Computed values

Compound	Space group	Case	Method	Remark	Result
C4H5N3O5	P-1	-	r2SCAN+rVV10	-	computed VBM–CBM gap 2.80 eV
EuCuBi	P63/mmc	-	DFT (r2SCAN)	-	V/N 26.1 Å³ per atom
ordered CuS0.75Se0.25	P-4m2	-	MACE-MPA-0 (machine-learned potential)	without LO-TO splitting	highest optical phonon frequency at Γ 276 cm-1
Kr	Fm-3m	pressurized to 6 GPa	r2SCAN+D3(BJ)	-	V/N 29.9 Å³ per atom
FeCu12In3	P4/mmm	under uniaxial strain of +4.5% in the [100] direction	DFT (PBEsol)	doubtful	strain energy Es 3.076 meV/atom
NpPd5Al2	I4/mmm	-	MVS	not the ground state	total magnetic moment per atom 0.45 Bohr magnetons per atom
C20H17N3O3	P1	-	HSE06+D3(BJ)	-	computed lowest direct band-gap energy E_dir 4.144 eV
WPt7	I4/mmm	-	vdW-DF3-opt1	-	V/N 15.3 Å³ per atom
MoSeTe	Pm	biaxial ε∥ = -1.5%, (001) plane	MS1	-	density of electronic states g(E) within roughly 0.4 eV on either side of the Fermi level 0.261 states/eV per atom
Ta8W	I4/mmm	-	PET-MAD-S 1.6 (machine-learned potential)	-	enthalpy of formation -0.02 eV per atom
MgLa2SiO6	R-3	-	PBEsol0	-	computed VBM–CBM gap 6.28 eV
C5FeO5	C2/c	-	hybrid DFT (HSE06)	-	effective mass of electrons 3.50 m0
PbBiAsS5	P-1	-	DFT (r2SCAN)	-	transverse wave speed cT in a polycrystalline solid 1.723 km/s; Debye temperature derived from elastic moduli 190.7 K
TiMo	P4/nmm	on the lattice of MoW	TM	-	density of electronic states g(E) within roughly 0.2 eV on either side of the Fermi level 1.416 states/eV per atom; average vF 3.282 10⁵ m/s
CrIrGa	P3m1	-	hybrid DFT (HSE06)	-	computed VBM–CBM gap 0.00 eV
Rh4AuMg3	I41/amd	-	PET-MAD-S 1.6 (machine-learned potential)	-	V/N 14.9 Å³ per atom
MgZnAl4Se8	R3m	-	DFT (PBEsol)	doubtful	orientationally averaged effective hole mass (harmonic average) 0.719 m0
Cd4SSe2Te	P4/mmm	-	DFT (PBEsol)	-	V/N 22.9 Å³ per atom
LiBaCa3B3N6	R-3m	using the LiBaSr3B3N6 cell parameters	DD-r2SCANH	-	computed lowest direct band-gap energy E_dir 4.706 eV
Lu2C	P-3m1	-	hybrid DFT (HSE06)	-	enthalpy of formation -0.40 eV per atom
GaSbO4	C2/m	-	CHGNet 0.3.0+D3(BJ) (machine-learned potential)	without LO-TO splitting	highest optical phonon frequency at Γ 831 cm-1
CoNi2Cu2	Imm2	-	DFT (PBEsol)	-	total magnetic moment per atom 0.50 Bohr magnetons per atom
RuO4	C2/c	-2% biaxial strain in the (001) plane	r2SCAN+D3(BJ)	-	strain energy Es 2.044 meV/atom; mean biaxial stress (tension positive) -0.841 GPa
C22H14N2	P21/c	pressurized to 1.5 GPa	r2SCAN+D3(BJ)	-	volumetric strain -7.495 %